{"formula": "NaNbO2", "sg": "P3m1", "xc": "optB88-vdW", "remark": "doubtful: it includes the strain energy of another functional's geometry", "heat of formation [eV atom⁻¹]": -1.97}
{"formula": "sodium lanthanum titanium oxide (NaLaTi2O6)", "sg": "Cmmm", "xc": "PBE", "remark": "doubtful", "heat of formation [eV atom⁻¹]": -3.02}